Simulation summary

Q: What does r2SCAN+rVV10 give for Re1 Se4 W1 (P2₁/m) (remark: doubtful: it includes the strain energy of another functional's geometry)?
A: The enthalpy of formation is -0.42 eV atom⁻¹.

Q: What does AM05 give for Ba1 Hf2 O6 Sr1 (P4/mmm) (P4/mmm-type order, 33% pairs of dissimilar atoms)?
A: The calculated band gap Eg is 3.55 eV.